DFT results

Calculations on In2GeSiO7 [Cm] with PBEsol yield a lattice constant a of 6.600 Å, a lattice constant b of 8.770 Å and a lattice constant c of 4.848 Å.
Calculations on CdHgSTe [P3m1] with PET-OMAD-S (machine-learned potential) (remark: without LO-TO splitting) yield a highest zone-center phonon of 237 cm⁻¹.
With SevenNet-l3i5 (machine-learned potential), we obtain for a neutral vacancy on the Hf sublattice in HfZr4 [P-6m2] (40-atom cell, Hf-rich growth conditions) a formation energy of 1.3 eV.
Calculations on NbMoTe4 [P-6m2] with rVV10 yield a lattice constant a of 3.669 Å, a lattice constant c of 14.04 Å, a density of 7.094 g/cm³, a mean distance to the nearest neighbour of 2.803 Å and a mean distance from Nb to its 6 nearest neighbours of 2.828 Å.
With r2SCAN, we obtain for a N-for-O substitution (site 1 of 4) in CdZn3O4 [P3m1] (25% N doping) (remark: doubtful) a net spin moment of the cell of 0.350 μB and a largest spin moment on one atom of 0.254 μB.
With PBE, we obtain for SnGe2SiO8 [Pm] a computed band gap of 1.4 eV.
Calculations on a (10-10) slab of cadmoselite (CdSe) (14.9 Å thick film) with PBE yield a computed smallest direct gap of 1.052 eV. As measured, bulk CdSe (P63mc) has a band gap of 1.74 eV (300 K).
With MACE-MPA-0 (machine-learned potential), we obtain for a neutral vacancy on the Ga sublattice (site 2 of 2) in defect chalcopyrite ZnGa2S4 (35-atom supercell, referenced to the pure elements) a formation energy of 5.3 eV.
Calculations on a neutral O vacancy (site 1 of 3) in HfTi3O8 [C222] (36-atom cell) with r2SCAN yield a net spin moment of the cell of 0.001 μB and a largest spin moment on one atom of 0.002 μB.
Calculations on a (10-10) slab of MoN [P63/mmc] (7.4 Å thick film) with r2SCAN (remark: doubtful: it includes the strain energy of another functional's geometry) yield a surface energy of 2.3 J/m².
With WC, we obtain for Ga substituting for Si in FeSi-type RuSi [P213] (1 in 16) a computed gap between filled and empty levels of 0.000 eV.
With PBEsol, we obtain for a slab model of the (11-20) surface of InN (t ≈ 7 Å, outermost In atoms replaced with Sc) a computed band gap of 1.4 eV.